DFT results

## a shorted capacitor of polar (Pca21) Hf0.5Zr0.5O2 (001) between Ir(110) electrodes, 8 cation planes thick, ordered alloy, fcc Ir strained to fit the film, abrupt single-domain model, polarization counted from cubic fluorite, polarized from bottom to top, with one O vacancy in the outermost layer at the top interface, one per 79 Å², neutral cell, planes counted from the interface that the polarization points away from
r2SCAN+rVV10 results
remark: not checked against measurements
plane-resolved DOS at E = EF in cation plane no. 1: 0.050 per eV per cation
plane-resolved DOS at E = EF in cation plane no. 2: 0.0041 per eV per cation
plane-resolved DOS at E = EF in cation plane no. 3: 0.00022 per eV per cation
plane-resolved DOS at E = EF in cation plane no. 4: 1.6e-05 per eV per cation
plane-resolved DOS at E = EF in cation plane no. 5: 3.9e-05 per eV per cation
plane-resolved DOS at E = EF in cation plane no. 6: 0.00048 per eV per cation

## a shorted capacitor of tetragonal (P4mm) PbTiO3 (001) between Pt(001) electrodes, 17 cation planes thick, ending in PbO, at -2% biaxial strain, fcc Pt strained to fit the film, abrupt single-domain model, planes counted from the interface that the polarization points away from
r2SCAN+rVV10 results
remark: not checked against measurements
plane-resolved DOS at E = EF in cation plane no. 1: 0.16 per eV per cation
plane-resolved DOS at E = EF in cation plane no. 2: 0.032 per eV per cation
plane-resolved DOS at E = EF in cation plane no. 3: 0.0049 per eV per cation
plane-resolved DOS at E = EF in cation plane no. 4: 0.00089 per eV per cation
plane-resolved DOS at E = EF in cation plane no. 5: 0.00013 per eV per cation
plane-resolved DOS at E = EF in cation plane no. 6: 2.4e-05 per eV per cation

## shorted MIM capacitor with a wurtzite Al0.75Sc0.25N(0001) dielectric and Ni(111) electrodes, film thickness: 8 cation planes, alloy order: zigzag minority-cation chains, electrodes: fcc Ni strained to the film, interfaces: abrupt, single domain, plane order: tail to head of P
r2SCAN+rVV10 results
remark: not checked against measurements
plane-resolved DOS at E = EF in cation plane no. 1: 0.012 per eV per cation
plane-resolved DOS at E = EF in cation plane no. 2: 0.0015 per eV per cation
plane-resolved DOS at E = EF in cation plane no. 3: 0.00016 per eV per cation
plane-resolved DOS at E = EF in cation plane no. 4: 4.1e-05 per eV per cation
plane-resolved DOS at E = EF in cation plane no. 5: 0.00013 per eV per cation
plane-resolved DOS at E = EF in cation plane no. 6: 0.00068 per eV per cation

## shorted MIM capacitor with a wurtzite Al0.67Sc0.33N(0001) dielectric and Al(111) electrodes, film thickness: 8 cation planes, alloy order: zigzag minority-cation chains, electrodes: fcc Al strained to the film, interfaces: abrupt, single domain, plane order: tail to head of P
r2SCAN+rVV10 results
remark: not checked against measurements; an electrode reconstructed
plane-resolved DOS at E = EF in cation plane no. 1: 0.029 per eV per cation
plane-resolved DOS at E = EF in cation plane no. 2: 0.0037 per eV per cation
plane-resolved DOS at E = EF in cation plane no. 3: 0.00052 per eV per cation
plane-resolved DOS at E = EF in cation plane no. 4: 0.00014 per eV per cation
plane-resolved DOS at E = EF in cation plane no. 5: 0.00022 per eV per cation
plane-resolved DOS at E = EF in cation plane no. 6: 0.0012 per eV per cation

## ferroelectric Pca2_1 ZrO2(001) film sandwiched between Pd(111) electrodes under short-circuit conditions, 8 cation planes thick, fcc Pd strained to fit the film, abrupt single-domain model, polarization counted from cubic fluorite, planes counted from the interface that the polarization points away from
r2SCAN+rVV10 results
remark: not checked against measurements; the electrode is strained by up to 5.9%
plane-resolved DOS at E = EF in cation plane no. 1: 0.045 per eV per cation
plane-resolved DOS at E = EF in cation plane no. 2: 0.0024 per eV per cation
plane-resolved DOS at E = EF in cation plane no. 3: 0.00016 per eV per cation
plane-resolved DOS at E = EF in cation plane no. 4: 1.4e-05 per eV per cation
plane-resolved DOS at E = EF in cation plane no. 5: 3e-05 per eV per cation
plane-resolved DOS at E = EF in cation plane no. 6: 0.00043 per eV per cation

## orthorhombic (Pca2_1) Hf0.5Zr0.5O2(001) ferroelectric capacitor with O-terminated RuO2(100) electrodes at zero bias, 8 cation planes thick, ordered alloy, rutile RuO2 strained to fit the film, abrupt single-domain model, polarization counted from cubic fluorite, polarized from bottom to top, with one O moved from the film's outermost layer into the electrode at the top interface, one per 79 Å², neutral cell, planes counted from the interface that the polarization points away from
r2SCAN+rVV10 results
remark: not checked against measurements; the moved atom left the layer that it was put in; the defect is spread over several sites; the film became distorted at an interface
plane-resolved DOS at E = EF in cation plane no. 1: 0.051 per eV per cation
plane-resolved DOS at E = EF in cation plane no. 2: 0.0029 per eV per cation
plane-resolved DOS at E = EF in cation plane no. 3: 0.00041 per eV per cation
plane-resolved DOS at E = EF in cation plane no. 4: 3e-05 per eV per cation
plane-resolved DOS at E = EF in cation plane no. 5: 8.5e-06 per eV per cation
plane-resolved DOS at E = EF in cation plane no. 6: 7.8e-05 per eV per cation

## a shorted capacitor of polar (Pca21) Hf0.5Zr0.5O2 (001) between Ti-ended TiN(111) electrodes, 8 cation planes thick, ordered alloy, rock-salt TiN strained to fit the film, abrupt single-domain model, polarization counted from cubic fluorite, with 1/2 O removed for each outermost cation at its top interface, polarized toward the top interface, planes counted from the interface that the polarization points away from
r2SCAN+rVV10 results
remark: not checked against measurements; the film became distorted at an interface
plane-resolved DOS at E = EF in cation plane no. 1: 0.23 per eV per cation
plane-resolved DOS at E = EF in cation plane no. 2: 0.013 per eV per cation
plane-resolved DOS at E = EF in cation plane no. 3: 0.0018 per eV per cation
plane-resolved DOS at E = EF in cation plane no. 4: 0.00034 per eV per cation
plane-resolved DOS at E = EF in cation plane no. 5: 0.0016 per eV per cation
plane-resolved DOS at E = EF in cation plane no. 6: 0.021 per eV per cation

## short-circuited metal-ferroelectric-metal capacitor of P4mm BaTiO3(001) with SrO-terminated SrRuO3(001) as the metal, 17 cation layers, TiO2-terminated, -0.6% biaxial strain, cubic perovskite SrRuO3 strained to match the film, abrupt interfaces, single domain, layers numbered from the interface the polarization points away from
r2SCAN+rVV10 results
remark: not checked against measurements
plane-resolved DOS at E = EF in cation plane no. 1: 0.027 per eV per cation
plane-resolved DOS at E = EF in cation plane no. 2: 0.0014 per eV per cation
plane-resolved DOS at E = EF in cation plane no. 3: 0.00066 per eV per cation
plane-resolved DOS at E = EF in cation plane no. 4: 2.2e-05 per eV per cation
plane-resolved DOS at E = EF in cation plane no. 5: 2.8e-05 per eV per cation
plane-resolved DOS at E = EF in cation plane no. 6: 5.9e-07 per eV per cation

## zero-bias (short-circuit) wurtzite AlN(0001) capacitor with two MoO2-terminated SrMoO3(001) contacts, 8 cation planes thick, cubic perovskite SrMoO3 strained to fit the film, single domain, planes counted from the interface that the polarization points away from
r2SCAN+rVV10 results
remark: not checked against measurements; an electrode reconstructed; an interface reacted
plane-resolved DOS at E = EF in cation plane no. 1: 0.0090 per eV per cation
plane-resolved DOS at E = EF in cation plane no. 2: 0.00060 per eV per cation
plane-resolved DOS at E = EF in cation plane no. 3: 6e-05 per eV per cation
plane-resolved DOS at E = EF in cation plane no. 4: 9.5e-06 per eV per cation
plane-resolved DOS at E = EF in cation plane no. 5: 1.7e-05 per eV per cation
plane-resolved DOS at E = EF in cation plane no. 6: 0.00015 per eV per cation

## metal-ferroelectric-metal stack of (001)-oriented Pca2_1 Hf0.5Zr0.5O2 and Si-terminated WSi2(001) at zero bias, 8 cation planes thick, ordered alloy, tetragonal WSi2 strained to fit the film, abrupt single-domain model, polarization counted from cubic fluorite, polarized from bottom to top, with one O moved from the film's outermost layer into the electrode at the top interface, one per 53 Å², neutral cell, planes counted from the interface that the polarization points away from
r2SCAN+rVV10 results
remark: not checked against measurements
plane-resolved DOS at E = EF in cation plane no. 1: 0.059 per eV per cation
plane-resolved DOS at E = EF in cation plane no. 2: 0.0032 per eV per cation
plane-resolved DOS at E = EF in cation plane no. 3: 0.00020 per eV per cation
plane-resolved DOS at E = EF in cation plane no. 4: 1.8e-05 per eV per cation
plane-resolved DOS at E = EF in cation plane no. 5: 7.2e-05 per eV per cation
plane-resolved DOS at E = EF in cation plane no. 6: 0.0011 per eV per cation

## wurtzite GaN(0001) film sandwiched between Nb-terminated NbN(111) electrodes under short-circuit conditions, 8 cation planes thick, rock-salt NbN strained to fit the film, single domain, planes counted from the interface that the polarization points away from
r2SCAN+rVV10 results
remark: not checked against measurements; an interface reacted
plane-resolved DOS at E = EF in cation plane no. 1: 0.027 per eV per cation
plane-resolved DOS at E = EF in cation plane no. 2: 0.0024 per eV per cation
plane-resolved DOS at E = EF in cation plane no. 3: 0.00049 per eV per cation
plane-resolved DOS at E = EF in cation plane no. 4: 0.00016 per eV per cation
plane-resolved DOS at E = EF in cation plane no. 5: 0.00076 per eV per cation
plane-resolved DOS at E = EF in cation plane no. 6: 0.0037 per eV per cation

## zero-bias (short-circuit) wurtzite Al0.67Sc0.33N(0001) capacitor with two NbO2-terminated SrNbO3(001) contacts, 8 cation planes thick, ordered alloy with zigzag chains of the rarer cation, cubic perovskite SrNbO3 strained to fit the film, abrupt single-domain model, polarity named as it started, planes counted from the interface that the polarization points away from
r2SCAN+rVV10 results
remark: not checked against measurements; the film didn't stay uniform, so its phase and any polarization are only the starting ones
plane-resolved DOS at E = EF in cation plane no. 1: 0.015 per eV per cation
plane-resolved DOS at E = EF in cation plane no. 2: 0.00091 per eV per cation
plane-resolved DOS at E = EF in cation plane no. 3: 9.6e-05 per eV per cation
plane-resolved DOS at E = EF in cation plane no. 4: 3.6e-05 per eV per cation
plane-resolved DOS at E = EF in cation plane no. 5: 0.00011 per eV per cation
plane-resolved DOS at E = EF in cation plane no. 6: 0.00075 per eV per cation